r²SCAN gives ScRhGa4 (space group Cmcm) a width of the photon-energy range with hyperbolic dispersion of 0.00 eV and a mean interband ε″ (800–2500 nm) of 40.

r²SCAN+rVV10 predicts that Y5SnTe5 (space group C2/m) has an interband ε2 at 0.5 eV of 3.2, an interband ε2 at 0.75 eV of 3.4, an interband ε2 at 1 eV of 1.8, an interband ε2 at 1.25 eV of 3.4, an interband ε2 at 1.5 eV of 6.9 and an interband ε2 at 2 eV of 5.5.

r²SCAN gives SrRh2Si9 (space group C2/c) a mean Sr Bader volume of 19.0 Å3, a mean Rh Bader volume of 19.1 Å3 and a mean Si Bader volume of 16.5 Å3.

r²SCAN predicts that Na2Ba2B10O17(OH)2 (space group C2) has a Vzz(Ba) of -11.2 ×10²¹ V/m², an asymmetry parameter η of the Ba EFG tensor of 0.15, an abs(CQ) for Ba of 64.0 MHz, a maximum barium nuclear quadrupole resonance (NQR) frequency of 32.1 MHz, a Vzz(H) of 3.22 ×10²¹ V/m² and an asymmetry parameter η of the H EFG tensor of 0.10.

r²SCAN+U predicts that Fe6O5F7 (space group P1) has a shear modulus G of 58.7 GPa, a Young's modulus E of 155 GPa, a lateral contraction ratio ν of 0.32, a theoretical density of 4.53 g cm⁻³, a bulk modulus −V(∂P/∂V) of 144 GPa and a universal elastic anisotropy index of 1.4.

r²SCAN+rVV10 predicts that CsKNaSb (space group P-3m1) has a mean Cs Bader volume of 43.1 Å3, a mean K Bader volume of 26.0 Å3, a mean Na Bader volume of 14.3 Å3 and a mean Sb Bader volume of 76.8 Å3.

r²SCAN+rVV10 shifted to the HSE06 gap gives K2HgSe (space group Fm-3m) an α_direct at λ = 589 nm of 0.00 per μm and a limiting efficiency of a 0.5-micrometre-thick solar cell based on the direct absorption spectrum of 10.7 %.

HSE gives ZrFeRhAl (space group F-43m) a theoretical lowest direct bandgap of 0.86 eV.

r²SCAN predicts that Sr3Cu2Al9 (space group Immm) has a strontium 4d density of states at the Fermi energy per eV per strontium atom of 0.54, a copper 3d density of states at the Fermi energy per eV per copper atom of 0.074 and an aluminum 3p density of states at the Fermi energy per eV per aluminum atom of 0.27.

HSE predicts that Sr3LaRhO6 (space group R-3c) has a theoretical energy gap of 3.8 eV.

r²SCAN gives Ca2Ni3Ga4 (space group Fmmm) an average Ca Bader charge of 1.33 e, an average Ni Bader charge of -0.55 e and an average Ga Bader charge of -0.25 e.

r²SCAN+U gives Bi2CdCoO6 (space group P1) an energy above hull (E_hull) of 65 meV atom⁻¹, a theoretical density of 8.32 g cm⁻³ and a formation energy with SOC of -1.127 eV/atom.